Compound, System, Method, Remark, Result
F2 on fluorinated m-HfO2(001) (7.6 bridging F/nm²), "coverage 0.95 × 10¹⁴ cm⁻², molecular state", r²SCAN+rVV10, "one of several forms of this termination; the surface is metastable, as it has a lower form; at best metastable, as a reacted form is lower in r2SCAN+rVV10", "sum of the net atomic Bader charges over the adsorbate -0.01 e; adsorption-induced change in vacuum level, ΔE_vac -0.17 eV"
adsorbed SiH on Si-terminated tetragonal MoSi2(112), -, rev-vdW-DF2, the surface itself rearranges, Bader net charge Q_ads -0.03 e; work function change upon adsorption at one adsorbate per 1.24 nm² -0.05 eV; highest unscaled harmonic adsorbate frequency ω_max 2104 cm^-1
"NMe3 adsorbed on Si(100)-(2×1), with one H on each dimer atom", "coverage 0.85 × 10¹⁴ cm⁻², molecular state", r²SCAN+rVV10, -, "sum of the net atomic Bader charges over the adsorbate 0.00 e; adsorption-induced change in vacuum level, ΔE_vac -0.25 eV"
pyridine adsorbed on β-Si3N4(0001) with 6.0 F and 6.0 NH per nm², "coverage 0.67 × 10¹⁴ cm⁻², molecular state", r²SCAN+rVV10, -, "sum of the net atomic Bader charges over the adsorbate 0.04 e; adsorption-induced change in vacuum level, ΔE_vac -0.40 eV"
CCH2CH2CCCH2CHC on Ir(211) with 3.7 preadsorbed O atoms per nm², supercell area of 1.09 nm², rev-vdW-DF2, "the layer rearranges into a higher form than its reference, and a lower one may exist", "Bader net charge Q_ads -0.54 e; work function change upon adsorption, ΔΦ -1.26 eV; highest unscaled harmonic adsorbate frequency ω_max 3009 cm^-1"
PF2* on Pt(111), -, rev-vdW-DF2, -, Bader net charge Q_ads 0.34 e; work function change upon adsorption at one adsorbate per 1.29 nm² -0.04 eV; highest unscaled harmonic adsorbate frequency ω_max 827 cm^-1
CH3C(CH3)(O)NC(CH3)N* on Cu(111), -, rev-vdW-DF2, -, Bader net charge Q_ads -1.37 e; work function change upon adsorption at one adsorbate per 0.9 nm² -0.95 eV; highest unscaled harmonic adsorbate frequency ω_max 3066 cm^-1
Ti(CH3C(CH2)CH3)Cl3 adsorbed on Al-terminated Al3Ti(110), -, rev-vdW-DF2, -, Bader net charge Q_ads -2.35 e; work function change upon adsorption at one adsorbate per 1.4 nm² 0.16 eV; highest unscaled harmonic adsorbate frequency ω_max 3003 cm^-1